Pb4SSe3 (P4/mmm, No. 123); PET-OMAD-S (machine-learned potential); average volume per atom: 27.8 Å³/atom
GaInPSb (R3m, No. 160), uniaxial [0001] strain of +2.4%; optB88-vdW; average volume per atom: 29.2 Å³/atom
MoWHfTa (F-43m, No. 216); PET-OMat-S (machine-learned potential); average volume per atom: 17.6 Å³/atom
InAgTiMg (P4mm, No. 99); vdW-DF; average volume per atom: 20.2 Å³/atom